1. ZrSe$_2$ (P6$_3$/mmc): SevenNet-0 (machine-learned potential) (remark: doubtful: it includes the strain energy of another functional's geometry) total-energy difference E − E_P42/nmc -85.63 meV/atom
2. o-HfO$_2$ (Pca2$_1$): GGA-PBEsol total-energy difference E − E_P42/nmc -25.02 meV/atom
3. ZrS$_2$ (P2$_1$/c): GGA-PBEsol total-energy difference E − E_P42/nmc -167.7 meV/atom
4. fluorite TiO2 (Fm-3m): GGA-PBEsol total-energy difference E − E_P42/nmc 134.5 meV/atom